Formula	Space group	System	Theory	Result	experiment
CdI2-type MgI2	-	+2.4% biaxial strain in the (0001) plane	PBE+D3(BJ)	lattice strain perpendicular to the (0001) planes -1.386 %	-
B2 NiSi	Pm-3m	-	GGA-PBEsol	calculated E_gap 0.00 eV	NiSi (Pnma): band gap 0 eV (metallic, no gap)
Al3B5N8	Pmm2	-	DFT-LDA	me* 0.66 m_0	-
CoNi2Al3	P4/mmm	+2% biaxial strain in the (001) plane	GGA-PBEsol	lattice strain perpendicular to the (001) planes -2.089 %	-